Calculated properties

PBEsol gives Al2InSe2S2 (Cm) a polycrystalline shear wave velocity of 2.741 km/s and a ΘD (elastic) of 333.3 K.
PBEsol predicts that Ga5NAs4 (I-4) has a polycrystalline shear wave velocity of 2.971 km/s and a ΘD (elastic) of 363.3 K.
PBEsol predicts that Mg4Te3S (P-43m) has a polycrystalline shear wave velocity of 1.909 km/s and a ΘD (elastic) of 205.2 K.
r2SCAN gives InAl3P3As (Pmm2) a polycrystalline shear wave velocity of 3.655 km/s and a ΘD (elastic) of 430.2 K.
PET-OMAD-S (machine-learned potential) predicts that InGa4As2N2Sb (Cm) has a polycrystalline shear wave velocity of 2.599 km/s and a ΘD (elastic) of 321.8 K.
PBEsol gives BiSbSiO5 (Cm) a polycrystalline shear wave velocity of 2.650 km/s and a ΘD (elastic) of 365.8 K.
PBEsol predicts that Li2Al2Se3Te (C2) has a polycrystalline shear wave velocity of 2.073 km/s and a ΘD (elastic) of 238.0 K.
PBEsol gives MgMnPt2 intermetallic (Pmmm) a polycrystalline shear wave velocity of 2.367 km/s and a ΘD (elastic) of 321.2 K.
PET-MAD-S 1.6 (machine-learned potential) predicts that Rb4I3BrF4 (Amm2) has a polycrystalline shear wave velocity of 1.346 km/s and a ΘD (elastic) of 145.8 K.
PBEsol predicts that CaYAgSSe2 (Cmcm) has a polycrystalline shear wave velocity of 2.184 km/s and a ΘD (elastic) of 258.1 K.
PET-OMat-S (machine-learned potential) predicts that Ba2Sr2Mg4Si3Ge (I4mm) has a polycrystalline shear wave velocity of 2.753 km/s and a ΘD (elastic) of 299.6 K.
PBEsol gives Sr4SeTe3 (Cmmm) a polycrystalline shear wave velocity of 2.185 km/s and a ΘD (elastic) of 221.5 K.
SevenNet-l3i5+D3(BJ) (machine-learned potential) predicts that Tl4H4TeSe3 (P1) (remark: doubtful) has a polycrystalline shear wave velocity of 0.911 km/s and a ΘD (elastic) of 103.3 K.
SevenNet-0+D3(BJ) (machine-learned potential) gives Ag2Zn2In2Se3S3 (P1) a polycrystalline shear wave velocity of 1.555 km/s and a ΘD (elastic) of 181.1 K.
SevenNet-0 (machine-learned potential) predicts that Mn3Pd2PtNi6 intermetallic (C2/m) has a polycrystalline shear wave velocity of 2.225 km/s and a ΘD (elastic) of 319.4 K.
PET-OMAD-S (machine-learned potential) predicts that Mg3Hf2Zr4In3 intermetallic (P-1) has a polycrystalline shear wave velocity of 2.155 km/s and a ΘD (elastic) of 260.5 K.